compound, space group, system, experimental value, functional, remark, result
FeLiP, #129, -, -, PBE, -, V/N 13.3 Å³ per atom
ZrTiSe3Te, Pm, "sheet, 1 layer", -, LDA, doubtful, electron work function 5.24 eV
Sc2InGaN4, Pmm2, -, -, LDA, doubtful: it includes the strain energy of another functional's geometry, ΔE_mix vs. Pmmn ScInN2 and Pmmn ScGaN2 33.47 meV per atom
O5Ta2, #55, -, O5Ta2 (phase not stated): band gap = 3.9 eV, r2SCAN, -, calculated width of the largest electronic gap close to E_F 3.434 eV; calculated E_LUMO − E_HOMO 3.434 eV
D019 AlTi3, -, "(0001) facet, t_film = 11.5 Å", -, r2SCAN, doubtful: it includes the strain energy of another functional's geometry, surface energy σ 2.20 J m-2
CdPbSSe, #160, -, -, HSE06@PBE, -, calculated lowest direct bandgap 1.415 eV
Ge3SiSn2, #156, "indium substitutional on tin (next to 3 Ge and 1 Sn), on 1 of 12 sublattice sites", -, PBE, -, substitution energy -0.11 eV
GeLi4O10Si3, #1, -, -, rigid-ion Morse (force field), -, G_H 39.55 GPa; E_VRH 100.6 GPa; ω_max(Γ) of the simulation cell 1017 cm-1; ΔE_mix vs. Ccc2 Li2Si2O5 and Ccc2 Li2Ge2O5 3.054 meV per atom; Poisson's ratio (Hill) 0.272; longitudinal sound speed in the polycrystalline material 6.885 km s⁻¹
O3SnZn, #12, -, -, PBE+D3, -, heat of formation -1.46 eV atom⁻¹
SnMoS4, P-6m2, "neutral Mo vacancy, 24-atom cell", -, rev-vdW-DF2, -, average outward relaxation of the first-neighbor shell around the defect 0.109 Å; maximum atomic displacement in the host lattice 0.127 Å
Al4As5Ga2P, #156, "beryllium substitutional on aluminum (site 1 of 4), Be doping level: 6.25%", -, vdW-DF-cx, doubtful, calculated width of the largest electronic gap close to E_F 1.134 eV
PbSbO2Cl, Cmcm, "(100) surface, 5.7 Å film", -, PBE, -, calculated bandgap 1.98 eV
Bi2O2Se, #139, -, -, PBE+D3(BJ), -, calculated bandgap 0.40 eV
Li3SeTe2Tl, #123, -, -, WC, doubtful: it includes the strain energy of another functional's geometry, ΔE_mix vs. Pm-3m Li3TlTe3 and Pm-3m Li3TlSe3 19.08 meV per atom
Sb, -, "(11-20)-oriented film, thickness of about 11 Å, with substitution of the outermost Sb by Sn", -, HSEsol, doubtful: this k-mesh is coarse for a metal, electron work function 4.16 eV
CaSb2, -, "(010)-oriented film, thickness of about 9 Å, with substitution of the outermost Ca by Ba", -, HSE06+D3(BJ), -, electron work function 2.95 eV
AlGaSb2, #115, "zinc substitutional on gallium, on 1 of 8 sublattice sites", -, MACE-MPA-0+D3(BJ) (machine-learned potential), -, substitution energy 0.31 eV
AgPS3, C2/m, "(110) surface, 11.3 Å film", -, HSE06@PBE, -, calculated lowest direct bandgap 2.801 eV
La3ScO6, Amm2, "F substituting for O (next to 5 La, 2 O and 1 Sc), 16.7% F", -, PBEsol, -, net spin magnetic moment per cell 1 μB; maximum spin magnetic moment on a single atom 0.093 μB
δ3-MoN, -, "tungsten substitutional on molybdenum (site 1 of 2), on 1 of 16 sublattice sites", -, r2SCAN, -, DOS near E_F (about ±0.4 eV) 0.375 states/eV per atom
PtNi3, C2/c, "(001) surface, 7.3 Å film", -, PBE, -, average nearest-neighbor distance 2.482 Å; distance between the top and bottom atomic planes of the slab 5.567 Å; minimum distance between any two atoms 2.452 Å
CaCuP, #194, "(11-20) facet, t_film = 6.0 Å", -, PBEsol, -, E_vac − E_CBM 3.65 eV
Al2BiLaO6, #123, -, -, PBEsol, -, hole effective mass (harmonic mean over directions) 1.144 m0; ΔE_mix vs. Pm-3m LaAlO3 and Pm-3m BiAlO3 -3.326 meV per atom
InNTi2 MAX phase, -, -, "a = 3.07, c = 13.97 Å (hexagonal)", PBE, -, lattice parameter a 3.095 Å; lattice constant c 14.05 Å